formula; space group; system; theory; remark; result
MgYAl; P31m, #157; Sn_Al (next to 3 Mg and 6 Y), 1 in 9; HSE; -; DOS within ~0.4 eV of EF 0.321 states/eV per atom
Ag6Sn5; C2/m, #12; v_Sn (q = 0) (4-fold site), 33-atom cell; GGA-PBEsol; -; DOS within ~0.4 eV of EF 0.354 states/eV per atom
HfTaMn2; P4/mmm; (110) surface, 4.3 Å film; r²SCAN; -; magnetic moment per atom 0.92 μB/atom
lacunar spinel V4GaSe8; F-43m; (001) surface, 5.0 Å film; r²SCAN; doubtful; ionization energy 5.15 eV
Pt5SSe5Te4; P3m1, #156; Br_Se (site 2 of 5), 1 in 15; r²SCAN+rVV10; -; DOS within ~0.4 eV of EF 0.326 states/eV per atom
Ba3FeN3; P6_3/m, #176; -; PBEsol+DMFT; -; "long-time d-shell moment in the paramagnet (maximum over sites) 1.953 μ_B; max. d-shell μ_inst 2.378 μ_B"
Mg2NbRh4In; P4/mmm, #123; -; r²SCAN; -; DOS within ~0.4 eV of EF 0.311 states/eV per atom
MgZnO2; Pmmn; (100) surface, 7.5 Å film; GGA-PBEsol; -; CBM depth below vacuum 4.16 eV
La3Au2Ag3 (10-10); P-62m, #189; 19.3 Å film; HSE; -; calculated band gap 0.00 eV
Zr8CN2; C2/m, #12; -; HSE; doubtful: it includes the strain energy of another functional's geometry; ΔEf -0.87 eV/atom
Zr2WCr3; R-3m, #166; -; GGA-PBEsol; -; DOS within ~0.4 eV of EF 0.772 states/eV per atom
Ga4N3P; R3m, #160; -; LDA; -; DOS within ~0.4 eV of EF 0.061 states/eV per atom
Pt2S3Se; Cm; sheet, 2 layers; r²SCAN+D3(BJ)+SOC; doubtful; ionization energy 6.14 eV
Mg4IrCu; P4/mmm, #123; -; GGA-PBEsol; -; bulk modulus K 69 GPa
Fe2BiSb3F16; Cm; -; GGA-PBEsol; -; "largest atomic spin magnetic moment 3.481 μ_B; E_mix (ref. FeBi2F8 and FeSb2F8, both C2/m) 5.694 meV/atom"
YSi3; I4/mmm, #139; Ca_Y (17-fold site), 1 in 8; v2-sregTM; -; DOS within ~0.4 eV of EF 0.338 states/eV per atom
PdAu2In; I-4m2, #119; v_Au (q = 0) (site 2 of 2), 32-atom cell; r²SCAN; -; DOS within ~0.4 eV of EF 0.332 states/eV per atom
ZrBr2I2; P-1, #2; v_Zr (q = 0), 30-atom cell; r²SCAN+D3(BJ); -; greatest distance moved by any host atom 2.296 Å
Ta2WSe2Te4; P3m1, #156; -; r²SCAN+rVV10; -; DOS within ~0.4 eV of EF 0.535 states/eV per atom
TaNb6Co6; R-3m, #166; -; PET-OMat-S (machine-learned potential); -; "elastic constant C44 64.51 GPa; Poisson's ratio (Voigt–Reuss–Hill average) 0.311; longitudinal sound velocity vl (polycrystalline) 5.559 km/s; polycrystalline transverse sound velocity 2.912 km/s; Debye temperature from elastic wave velocities 398.2 K"
sodium copper trifluoride (NaCuF3); Pnma, #62; (001) surface, 8.1 Å film; PBEsol+U; doubtful: the run may have ended in a false, metastable or unconverged electronic or spin state; vacuum work function 5.92 eV
Hf3Se2; I4/mmm, #139; nanosheet, 2 layers; r²SCAN+D3(BJ); -; "mean nearest-neighbour distance 2.742 Å; thickness between the outermost atoms 14.14 Å; average layer spacing d_avg 8.403 Å"
In4GaAs4Sb; Cm; (010) surface, 4.3 Å film; HSE; -; ionization energy 5.43 eV
ScRu4Sn6; I-42m, #121; -; HSE; -; calculated band gap 0.00 eV
Cu2Al3; P-3m1, #164; Si_Al (6-fold site), 1 in 18; HSE; -; DOS within ~0.4 eV of EF 0.223 states/eV per atom
ilmenite lithium niobate; -; P_O, 1 in 24; r²SCAN; -; substitutional energy 6.70 eV
PtAl3; Cmcm, #63; v_Pt (q = 0), 32-atom cell; r²SCAN; -; DOS within ~0.4 eV of EF 0.270 states/eV per atom
silver permanganate (AgMnO4); P2_1/c, #14; (010) surface, 8.3 Å film; r²SCAN; -; ionization energy 6.66 eV
TaFePt2; I4/mmm, #139; v_Fe (q = 0), 36-atom cell, from the pure elements; GGA-PBEsol; -; formation enthalpy 1.11 eV
Ti4NbCN4; R3m, #160; -; GGA-PBEsol; -; DOS within ~0.4 eV of EF 0.372 states/eV per atom
Zr3PtNi2Zn3; P-62m; (10-10) surface, 12.0 Å film; r²SCAN; -; vacuum work function 3.81 eV
NaAg2Cl3 (100); I4/mmm, #139; 7.8 Å film; GGA-PBEsol; -; CBM depth below vacuum 3.67 eV